Calculated properties

According to HSEsol, NaAlTe2 (I4/mcm) has a theoretical min. direct gap of 2.03 eV and a D_calc of 4.51 g/cc. At the HSEsol level, NaZnP (P2_13) shows a theoretical min. direct gap of 2.22 eV, a D_calc of 3.21 g/cc and a signed distance to the hull of all other phases (positive above) of 78 meV per atom.